Computed values

lanthanum- and potassium-codoped perovskite SrZrO3, 1 La and 1 K for Sr per 8 formula units (most stable configuration found, stress-free, Pm symmetry) was studied in HSE06 on r2SCAN+rVV10 geometries (remark: not checked against measurements), where its calculated band gap equals 5.38 eV.
Within r2SCAN+rVV10//rev-vdW-DF2, Al(N(CH3)2)2F(ad) → Al(N(CH3)2)2(ad) + F(ad) on Ni2Al3(10-11) (Al-terminated) (remark: this method puts whole depositions too far uphill) is found to have a reaction energy (each species adsorbed separately) of 0.46 eV.
Within r²SCAN, a N_B center in hexagonal BN (net spin moment: 0 μB for charge 0, 1 μB for charge -1) (remark: the same atoms are lower as another defect; from an extrapolated curve; such values missed their lab check) is found to have a relaxation energy (charge -1, from the geometry of charge 0) of 1.92 eV.
An O atom (bonded to 1 In, 1 Ga and 2 Zn; 2.76 Å from the defect) at an O vacancy holding one H (charge +1; as H on metal; the missing O was bonded to 2 In and 1 Ga; nearest metals Ga at 1.9 Å, In at 2.3 Å, In at 2.3 Å, Zn at 3.0 Å and In at 3.7 Å) in amorphous phase of In-Ga-Zn-O with 1:2:1 cation stoichiometry was studied in r²SCAN (remark: such values missed their lab check; a learned potential made the glass), where its quadrupole coupling C_Q of ¹⁷O equals 3.73 MHz and its field-gradient asymmetry η equals 0.25.
Within transition-state theory on r2SCAN+rVV10, the reaction SiCl4 → SiCl3* + Cl* (dissociative adsorption) on clean Ge(100)-p(2×2) with buckled dimers (slab model with a 1.28 nm² lateral cell) (remark: this method missed its lab check on barriers) is found to have a log10 of the rate of crossing the barrier in s⁻¹ (from the gas at 1 Torr, per free site, 100 °C) of 0.6, a log10 of the rate of crossing the barrier in s⁻¹ (from the gas at 1 Torr, per free site, 200 °C) of 0.8, a log10 of the rate of crossing the barrier in s⁻¹ (from the gas at 1 Torr, per free site, 300 °C) of 0.9, a log10 of the rate of crossing the barrier in s⁻¹ (from the gas at 1 Torr, per free site, 400 °C) of 1.1, a log10 of the rate constant of crossing the barrier in s⁻¹ (from the adsorbed state, 100 °C) of 6.4 and a log10 of the rate constant of crossing the barrier in s⁻¹ (from the adsorbed state, 200 °C) of 7.6.
Within PBEsol on r2SCAN geometries, Cu dissolved in cubic Au in No. 225 (remark: the same calculation in r2SCAN missed its lab check on differences between solutes) is found to have an equilibrium activation energy of diffusion by vacancies, from its most stable site of 1.29 eV.
Within HSE, monoclinic ZrO2, space group P21/c, with Mg on 6.25% and Nb on 12.5% of cation sites (0 GPa, Zr26Nb4Mg2O64 quasirandom supercell, single configuration) is found to have a mean static permittivity (at fixed strain) of 20.7, a lowest principal static permittivity (at fixed strain) of 17.2, a middle principal static permittivity (at fixed strain) of 21.4 and a highest principal static permittivity (at fixed strain) of 23.5.
Within r2SCAN with half a core hole, an O atom (neighbours Ga at 1.95 Å (which has 4 O), In at 2.23 Å (6 O), In at 2.24 Å (5 O), In at 2.35 Å (6 O); 2.42 Å from the defect) at an O vacancy (charge 0; the missing O was bonded to 2 In and 1 Ga; nearest metals In at 1.9 Å, In at 2.1 Å, Ga at 2.2 Å, In at 3.6 Å and In at 3.6 Å) in a-In-Ga-O (cation ratio In:Ga = 2:1) (1 eV broadening applied, energy calibrant: measured ZnO peak) (remark: not checked against measurements; a learned potential made the glass; it may ionize in a larger cell) is found to have a peak cross-section of the O K-edge absorption (1st of 3 peaks) of 1.44 Mb, a peak cross-section of the O K-edge absorption (2nd of 3 peaks) of 0.93 Mb and a peak cross-section of the O K-edge absorption (3rd of 3 peaks) of 0.43 Mb.
gaseous SiH2 (name: silylene) was studied in G0W0@ωB97X-D3(BJ)//ωB97X-D3(BJ), where its binding energy of occupied level 1 (counted from the highest, with levels of like energy grouped) equals 9.5 eV, its binding energy of occupied level 2 (counted from the highest, with levels of like energy grouped) equals 12.2 eV and its binding energy of occupied level 3 (counted from the highest, with levels of like energy grouped) equals 17.3 eV.
Within HISS, a Tc_Si center in beta-Si3N4 (net spin moment: 1 μB for charge 0, 0 μB for charge -1) (remark: such values missed their lab check) is found to have an emission width at 0 K (electron capture at charge 0) of 0.53 eV and an emission width at 0 K (hole capture at charge -1) of 0.53 eV.
Within r2SCAN with semicore states, a Zn atom (bonded to 4 O at 1.89 to 2.20 Å) in amorphous In-Ga-Zn oxide (In:Ga:Zn = 2:1:3) (defect-free, quenched sample 4) (remark: such values missed their lab check; a learned potential made the glass) is found to have a quadrupole coupling C_Q of ⁶⁷Zn of 29.1 MHz.
the product complex of the gas-phase ligand exchange Ti(CH3)Cl3 + AlI3 → Ti(CH3)Cl2I + AlClI2 (singlet) was studied in ωB97X-D3(BJ), where its entropy at 298 K and 1 bar relative to the separated reactants equals -172.5 J/(mol K), its Cl-Al distance (additional bond between the two reactants) equals 2.23 Å, its Cl-Al Mayer bond order (additional bond between the two reactants) equals 0.73 and its total Hirshfeld charge on the first reactant's atoms equals 0.05 e.